tetragonal BiTe₃ in P4/mmm
functional: DFT-LDA
lowest optical phonon at the zone centre (negative if imaginary): 35.81 cm⁻¹

rhombohedral In₄AlNSb₄ in R3m
functional: PET-MAD-S 1.6 (machine-learned potential)
volume: 29.8 Å³ per atom